According to ωB97M-V/SMD//B3LYP-D4 with no outer waters, aqueous-phase [Ru(C2H3O2)(OH)(H2O)4] (octahedral, singlet, ligand bound by 1 carboxyl O; ligand, in any protonation state: acetate) has a Ru IAO atomic charge of 0.88 e, an IAO charge on the ethanoate ligand of -0.66 e, an IAO charge per coordinated H2O (avg.) of 0.12 e, an OH ligand charge (IAO) of -0.70 e and a partial charge on the most positive H atom from intrinsic atomic orbital analysis of 0.431 e.